According to r²SCAN, K3Ag (C2/m) has a shear modulus G of 2 GPa and a Young's modulus of 6 GPa. At the r²SCAN level, Mn4SbTe4 (I-4) shows a shear modulus G of 5 GPa and a Young's modulus of 13 GPa. At the r²SCAN level, Ga4BiSb3 (R3m, no. 160) shows a shear modulus G of 32 GPa and a Young's modulus of 79 GPa. According to r²SCAN, MnCoNi6 (Fm-3m, no. 225) has a shear modulus G of 102 GPa and a Young's modulus of 261 GPa. According to r²SCAN, Sc2NS (P63/mmc, no. 194) has a shear modulus G of 109 GPa and a Young's modulus of 262 GPa. At the r²SCAN level, KBaBi2O6 (Fm-3m, no. 225) shows a shear modulus G of 77 GPa and a Young's modulus of 192 GPa. According to r2SCAN+rVV10, Pb15TiO17 (Pmm2, no. 25) has a shear modulus G of 22 GPa and a Young's modulus of 55 GPa. At the r2SCAN+rVV10 level, TlSe-type In0.5Ga0.5Te shows a shear modulus G of 17 GPa and a Young's modulus of 41 GPa. According to LDA, TiCu3Au (Cm, no. 8) has a shear modulus G of 56 GPa and a Young's modulus of 153 GPa. According to r2SCAN+rVV10, Cs2RbAsTe3 (C2/c) has a shear modulus G of 7 GPa and a Young's modulus of 18 GPa. According to r²SCAN, YbNiSi2 (Cmcm, no. 63) has a shear modulus G of 65 GPa and a Young's modulus of 165 GPa. At the r2SCAN+U level, ZnCo2O4 (Fd-3m, no. 227) shows a shear modulus G of 94 GPa and a Young's modulus of 249 GPa.